tetragonal Ag2Cu7 (space group I4/mmm) by DFT (PBEsol) → near-Fermi-level density of states (DOS, window half-width ≈ 0.2 eV) 0.301 states/eV per atom